Calculated properties

According to HISS, an O vacancy near the interface of amorphous HfO2 on amorphous InGa3Zn2O8 (0.1 Å into the amorphous HfO2 from interface 2, at a site bonded to 2 Hf + 1 In + 1 Zn) (remark: one site in one model; shallow levels aren't counted; the defect moves or rebonds away from this site; a lower structure may be missing) has a stable charge across the gap of amorphous InGa3Zn2O8 of 2 e. According to HSE06, V_O near the a-Al2O3/a-InGa3Zn2O8 interface (1.2 Å into the amorphous Al2O3 from interface 2, at a site bonded to 3 Al) (remark: one site in one model; shallow levels aren't counted; a nearby site is lower; a lower state of another sort isn't counted; a lower structure may be missing) has a stable charge across the gap of amorphous InGa3Zn2O8 of 2 e.